First-principles data

With r2SCAN meta-GGA, we obtain for a (0001) slab of BaCu$_2$SnS$_4$ (CBTS) in No. 152 (remark: may be polar) a surface energy of 0.71 J/m².
Calculations on a (010) slab of Lu$_7$Ru$_2$S$_2$ in No. 44 with r2SCAN meta-GGA yield a surface energy of 0.86 J/m².
With HSE06, as a correction to r²SCAN+rVV10, we obtain for a (001) slab of CuO$_3$Ta in No. 12 (remark: about 0.5 eV more on a face of like energy; a learned potential puts a cut that couldn't be used 0.13 J/m² lower) an ionisation energy by HSE06 of 6.20 eV and an electron affinity by HSE06 at the most stable face of 3.28 eV.
Calculations on the (100) surface of Ba4Pd3 in I-43d with the study of adsorption in HSE06 (starting from r²SCAN's structures) yield an adsorption energy of H by HSE06 of -0.609 eV, an adsorption energy of CO by HSE06 of -0.97 eV and an adsorption energy of H less that of CO by HSE06 of 0.36 eV.